DFT results

DFT (PBEsol) gives tetragonal Na2CuPS4 in I-42m a formation energy of -0.6 eV/atom.

DFT (PBEsol) predicts that hexagonal RbScPH in P63mc has a formation energy of -0.6 eV/atom.